First-principles data

| Formula | System | Theory | Remark | Change in formation energy at a hydrostatic volume change of +1.5% (charge -2, Fermi level at the valence band top) [meV] | Change in formation energy at +2% biaxial strain in the (001) plane (charge -2, Fermi level at the valence band top) [meV] | Change in formation energy at +1% strain under uniaxial stress along [100] in the most favourable orientation (charge -2, Fermi level at the valence band top) [meV] |
|---|---|---|---|---|---|---|
| anatase (titanium(IV) oxide) | Al–N defect pair (Al_Ti–N_O), in its lowest form at each charge | hybrid DFT (HSE06) | an unsure charge correction; the pair may not be bound; not checked against measurements | 5 | -252 | -66 |